DFT (r2SCAN) predicts that NbNaSe$_{2}$ [P6$_{3}$/mmc] has a m$_{h}$* (harmonic average over directions) of 0.734 m_0.
DFT (PBEsol) gives ordered Hf$_{0.5}$Ti$_{0.5}$O$_{2}$ [Cmmm] a density of 7.087 g/cm3, an average nearest-neighbor distance of 1.982 angstrom, an a of 6.616 angstrom, a unit-cell parameter b of 6.665 angstrom, a cell length c of 3.086 angstrom and a minimum distance from Ti to any other atom of 1.956 angstrom. Experimentally, Hf0.5Ti0.5O2 (Pbcn) has a density of 7.21 g/cm³.